First-principles data

NaPd3Si2 (Imm2, no. 44), V_Pd[0] center / r2SCAN / ΔM_tot per vacancy: 0.00 μ_B
YAG (Y3Al5O12) (Ia-3d), neutral O vacancy / r2SCAN / ΔM_tot per vacancy: 0.00 μ_B
NaNdPdO3 (C2/m, no. 12), V_O[0] center / r2SCAN (remark: 4f moments left out) / ΔM_tot per vacancy: 0.00 μ_B
NaInO2 (sodium indate) (R-3m, no. 166), V_O[0] center / r2SCAN / ΔM_tot per vacancy: 0.00 μ_B
BiInO2 (P63/mmc, no. 194), V_In[0] center / r²SCAN+rVV10 / ΔM_tot per vacancy: 0.00 μ_B
MgFeCrO4 (P4122, no. 91), V_O[0] center / r²SCANh / ΔM_tot per vacancy: -2 μ_B
La4SiO2 (Cmcm, no. 63), V_O[0] center / r2SCAN / ΔM_tot per vacancy: -1.31 μ_B
Ti3PdZn2 (P4mm, no. 99), V_Zn[0] center / PBEsol / ΔM_tot per vacancy: 0.00 μ_B
Ga2ZrCl6 (P21/c, no. 14), V_Zr[0] center / r²SCAN+rVV10 / ΔM_tot per vacancy: 0.00 μ_B
HfNi2Ir (P4/mmm, no. 123), V_Ni[0] center / r2SCAN / ΔM_tot per vacancy: -0.60 μ_B
MgPdZn2 (I4/mmm), neutral Zn vacancy / r2SCAN / ΔM_tot per vacancy: 0.00 μ_B
La3Ag8Al3 (C2/m, no. 12), V_La[0] center / r2SCAN / ΔM_tot per vacancy: 0.00 μ_B
ErNbN2 (P63/mmc, no. 194), V_N[0] center / r2SCAN (remark: 4f moments left out) / ΔM_tot per vacancy: 1.01 μ_B
Sc5GeS5 (C2/m, no. 12), V_S[0] center / r2SCAN / ΔM_tot per vacancy: 0.00 μ_B
LiSrN (P42/mmc, no. 131), V_N[0] center / r2SCAN (remark: unsure) / ΔM_tot per vacancy: 0.00 μ_B
MgPd2Ag (I4/mmm), neutral Pd vacancy / PBEsol / ΔM_tot per vacancy: 0.00 μ_B
Er2Rh2Th2HfO12 (C2/m), neutral O vacancy / r2SCAN (remark: 4f moments left out) / ΔM_tot per vacancy: 0.00 μ_B
AuInO2 (P63/mmc, no. 194), V_O[0] center / r2SCAN / ΔM_tot per vacancy: 0.00 μ_B
Bi3ScO6 (R-3, no. 148), V_Sc[0] center / r2SCAN / ΔM_tot per vacancy: 1 μ_B
Mg4Sn4O11 (P1, no. 1), V_O[0] center / r2SCAN / ΔM_tot per vacancy: 0.00 μ_B
beta-CsBiS2 (P21/c, no. 14), V_S[0] center / r²SCAN+rVV10 / ΔM_tot per vacancy: 0.00 μ_B
Sc2PtSi (Amm2, no. 38), V_Sc[0] center / r2SCAN / ΔM_tot per vacancy: 0.00 μ_B
Hf3TaN2 (Cmcm, no. 63), V_N[0] center / r2SCAN / ΔM_tot per vacancy: 0.00 μ_B
Lu3InN2 (P63/mmc, no. 194), V_N[0] center / r2SCAN / ΔM_tot per vacancy: 0.00 μ_B